- isolated slab with 6 metal-atom layers built from bulk antipolar Pbca Hf0.5Zr0.5O2 in the (001) orientation, indexed on a 10.0 × 5.2 × 5.1 Å cell, Hf and Zr in alternate planes, bare, doped with 1 Si for Hf per 53 Å² cell, dopants in the outermost cation layer: r2SCAN+rVV10 (remark: not checked against measurements) ⟨ECoN⟩ of Si 3.9, mean distance from Si to its bonded neighbours 1.633 Å, average Bader charge of Si 3.21 e, avg. bond-vector change (far from dopants) 0.02 Å